HSE06 hybrid DFT run on Pt2Ag3 (space group R-3m) (remark: doubtful: it includes the strain energy of another functional's geometry) finished: ΔEf = -0.07 eV atom⁻¹
r²SCAN+rVV10 run on BiInSb₂Te₆ (space group Pm), two-dimensional (2D) nanosheet, layer number N = 1 (remark: doubtful: it includes the strain energy of another functional's geometry) finished: ΔEf = -0.17 eV atom⁻¹